Computed values

## Mg5Zn3Se8 [R3m]
DFT-PBE results
theoretical band-gap energy: 0.0 eV

## MgCd3O4 [Amm2]
hybrid DFT (HSE06) results
theoretical band-gap energy: 1.7 eV